DFT results

| formula | symmetry | case | theory | remark | result | measured |
|---|---|---|---|---|---|---|
| Ruddlesden–Popper K2NiF4 | - | biaxially strained by -1.2% in the (001) plane | vdW-DF-cx | - | net magnetization 0.29 μB/atom | - |
| V2FeAu | P4/mmm | at 12 GPa | DFT (PBEsol) | doubtful | net magnetization 0.15 μB/atom | - |
| Ta4Si3Ge | Pmmm | - | DFT (PBEsol) | - | lowest ω_opt(Γ) (< 0 if imaginary) -97.87 cm⁻¹ | - |
| 1T-NiTe2 | P-3m1 | - | DFT (LDA) | doubtful: it includes the strain energy of another functional's geometry | total-energy difference E − E_Pa-3 -47.02 meV atom⁻¹ | - |
| PbSiPAs | R3m | - | DFT (LDA) | - | D(E) averaged from about 0.2 eV below to about 0.2 eV above EF 0.291 states/eV per atom; Fermi-surface average of vF 10.19 10⁵ m/s | - |
| TiGe3O8 | C2/m | biaxially strained by +2% in the (010) plane | r²SCAN+rVV10 | - | hole effective mass (harmonic mean over directions) 1.544 m_e | - |
| rock-salt NbC | - | - | DFT (PBEsol) | - | cell length a 4.451 Å; density ρ 7.901 g/cc; nearest-neighbor distance averaged over all atoms 2.226 Å | a = 4.47 Å (fcc, 298 K), density = 7780 kg/m³, or 7.78 g/cm³ (298 K) |
| La3Pt2 | R-3 | constrained to the La3Rh2 lattice | DFT (r2SCAN) | - | nearest-neighbor distance averaged over all atoms 2.964 Å; average nearest-neighbor distance at the 9-coordinate Pt site 3.095 Å | - |
| ZrSe2 | P-3m1 | pressure: 2 GPa | DFT (LDA) | - | average volume per atom 22.4 A^3/atom | - |
| Bi2S3 | - | nanosheet | hybrid DFT (HSE06) | - | calculated bandgap 1.72 eV | - |
| Ti3GaN4 | Pm-3m | - | PET-OMat-S (machine-learned potential) | - | Hill-averaged shear modulus GH 127.4 GPa; Young's modulus E in the Hill approximation 326.9 GPa; elastic stiffness coefficient c11 448.3 GPa; elastic stiffness coefficient c12 152.2 GPa; elastic stiffness coefficient c44 115.3 GPa | - |
| HfWSiPd | Pmmm | pressure: 10 GPa | LDA (VWN) | - | D(E) averaged from about 0.2 eV below to about 0.2 eV above EF 0.530 states/eV per atom | - |
| Ge3Sn3N8 | Pm | - | PET-OMat-S (machine-learned potential) | - | lowest ω_opt(Γ) (< 0 if imaginary) -46.84 cm⁻¹ | - |
| Sr4AlNbO8 | C2/m | - | vdW-DF-cx | - | hole effective mass (harmonic mean over directions) 2.829 m_e | - |
| Ga6N5P | P3m1 | - | GFN1-xTB (tight binding) | - | average volume per atom 14.7 A^3/atom | - |
| ε-InSe | - | biaxially strained by +3% in the (0001) plane | DFT (LDA) | - | energy relative to the unstrained structure 11.01 meV atom⁻¹; mean in-plane stress (negative in compression) 2.066 GPa | - |